* VBa2P4 [I-42d, #122]: r2SCAN net spin moment 0.1 μB/atom
* Zn2BaAsP [P21/c, #14]: r2SCAN calculated Eg 0.8 eV
* Sc2NbO5 [Pbcn]: r2SCAN calculated Eg 1.3 eV
* Mg2SiO5H2 [P31m, #157]: r2SCAN+rVV10 net spin moment 0.0 μB/atom